Q: What does r2SCAN meta-GGA give for YRhAl₅ [P4/mmm, tetragonal]?
A: The net moment is 0.00 μB per atom.

Task: estimate the HSE06 hybrid DFT result for Sc₂Ga₃O₆H(OH) [P2/m, monoclinic].
Answer: net moment 0.00 μB per atom

Q: What does r²SCAN+U give for KPb₂MgZnV₃O₁₂ [I4₁/a, tetragonal]?
A: The net moment is 0.00 μB per atom.

Task: estimate the r2SCAN meta-GGA result for Ta₂AlC MAX phase.
Answer: net moment 0.00 μB per atom